Calculated properties

* Ta5Al (C2/m): DFT (PBEsol) volume 17.4 Å³/atom
* C18H12F4 (P-1), +2% uniaxial deformation along [010], cell otherwise fixed: r2SCAN+D3(BJ) energy relative to the unstrained cell 0.332 meV/atom, uniaxial stress, positive in tension 0.400 GPa
* Pd5Cu4 (I4/mmm), +1% biaxial strain in the (100) plane: PET-MAD-S 1.6 (machine-learned potential) energy relative to the unstrained cell 1.844 meV/atom, mean in-plane stress, positive in tension 2.180 GPa
* Fe2Co3Pt2Ni (Pmm2): r2SCAN meta-GGA density of states within about 0.2 eV of the Fermi level 0.650 states/eV per atom, spin polarisation near the Fermi level -63.31 %, largest spin moment on one atom 2.984 μB
* Li2MgSiS2Te2 (C2): HSE06 hybrid DFT volume 24.5 Å³/atom
* MoPdSi (Pnma): MACE-MPA-0 (machine-learned potential) (remark: doubtful: it relaxed to a cell whose proportions differ from the given one's by over 8%) bulk modulus 235 GPa
* Cu2AuAl (P4/mmm): DFT (PBEsol) formation energy -0.20 eV/atom
* IrIn2 (Fddd), -3% equibiaxial strain in (001): r2SCAN meta-GGA longest distance from In to its first shell of neighbours 3.128 Å, strain normal to the (001) plane 2.497 %
* ordered Ga0.8Al0.2As (I-4), +1.5% equibiaxial strain in (001): r2SCAN meta-GGA electron effective mass 0.06 m_e
* Ti2W3Ni (C2), at 6 GPa: EAM (force field) (remark: doubtful: it relaxed to a cell whose proportions differ from the given one's by over 8%) volume 15.5 Å³/atom
* Co2Pd8Ga (C2/m): vdW-DF density of states within about 0.4 eV of the Fermi level 1.004 states/eV per atom, spin polarisation near the Fermi level -51.96 %, largest spin moment on one atom 1.991 μB
* YGe2 (I41/amd): PET-OMat-S (machine-learned potential) elastic constant C44 4.42 GPa, Poisson's ratio (Hill average) 0.386